Simulation summary

r2SCAN run on Ag4Cu8WP3S16 (Cm, no. 8) finished: formation enthalpy = -0.34 eV/atom
PBEsol run on Ti4V3 (P21/m) finished: formation enthalpy = 0.10 eV/atom
r2SCAN run on NdIO5 (C2/c, no. 15) finished: formation enthalpy = -1.57 eV/atom
r²SCAN+rVV10 run on K3Se5 (P1, no. 1) finished: formation enthalpy = -0.84 eV/atom
HSE06 run on Zn3InGaO6 (R3m, no. 160) finished: formation enthalpy = -1.66 eV/atom
r²SCAN+rVV10 run on Ni4Be3Al (P4/mmm, no. 123) finished: formation enthalpy = -0.47 eV/atom
r2SCAN run on La2Sc2O (P4/mmm, no. 123) finished: formation enthalpy = -1.28 eV/atom
r²SCAN+rVV10 run on 2H β-GaSe finished: formation enthalpy = -0.68 eV/atom; vs experimental value: GaSe (phase not stated): formation enthalpy -35 kcal/mol (298 K, combustion calorimetry)
r²SCAN+rVV10 run on Ag2HgSnSe2S2 (C2, no. 5) finished: formation enthalpy = -0.28 eV/atom
r²SCANh run on ordered BeSe0.5S0.5 (P-4m2, no. 115) finished: formation enthalpy = -1.09 eV/atom
r²SCAN+U run on Co2FeO4 (Imma) finished: formation enthalpy = -1.43 eV/atom
r2SCAN run on wurtz-stannite Cu2CdSnS4 finished: formation enthalpy = -0.53 eV/atom
r2SCAN run on La27Pt17Si (P1, no. 1) finished: formation enthalpy = -1.03 eV/atom
r²SCAN+rVV10 run on Eu2PBr2 (P-3m1, no. 164) finished: formation enthalpy = -1.91 eV/atom
r2SCAN run on In2VO5 (Pnma, no. 62) finished: formation enthalpy = -2.14 eV/atom
r²SCAN+rVV10 run on ordered BeGeAs0.5P1.5 (C2, no. 5) finished: formation enthalpy = -0.31 eV/atom
r²SCAN+rVV10 run on Ba2SrTi2O7 (I4mm) finished: formation enthalpy = -3.42 eV/atom
r2SCAN run on NaCuSn3 (I4mm, no. 107) finished: formation enthalpy = -0.06 eV/atom
HSEsol run on HfGe2O6 (Pbcn, no. 60) finished: formation enthalpy = -2.44 eV/atom
r²SCAN+rVV10 run on ThAu2In (Fm-3m) finished: formation enthalpy = -0.69 eV/atom
HSE06 run on Ca2Ga2O2Se3 (P-3m1) finished: formation enthalpy = -1.79 eV/atom
HSE06 run on K2ZnTe2 (Ibam, no. 72) finished: formation enthalpy = -1.01 eV/atom
r2SCAN run on In2AlAs3 (I-4m2, no. 119) finished: formation enthalpy = -0.45 eV/atom
r2SCAN run on LaRhSi3 (I4mm, no. 107) finished: formation enthalpy = -0.86 eV/atom
r²SCAN+rVV10 run on YCuSb2 (P4/nmm) finished: formation enthalpy = -0.72 eV/atom
r²SCAN+U run on InV2O5 (Cmcm, no. 63) finished: formation enthalpy = -2.28 eV/atom
r2SCAN run on Chevrel-phase YMo6Se8 finished: formation enthalpy = -0.84 eV/atom
HSE06 run on CuSbS3 (Pnma, no. 62) finished: formation enthalpy = -0.18 eV/atom
r²SCANh run on RbNdS2 (R-3m, no. 166) finished: formation enthalpy = -2.17 eV/atom
r2SCAN run on Hf4Zr3B2N6 (C2/m), no spin finished: formation enthalpy = -1.55 eV/atom
r²SCAN+rVV10 run on MgNi7C32O32 (R3, no. 146), non-spin-polarized finished: formation enthalpy = -0.60 eV/atom
r2SCAN run on CaSbO3 (P21/c, no. 14) finished: formation enthalpy = -2.20 eV/atom